First-principles data

[MACE-MPA-0 (machine-learned potential)] Zr5C4N in C2/m, #12, Ge replacing C (GeC) (site 2 of 2), sublattice concentration 1/12: substitutional energy = 2.82 eV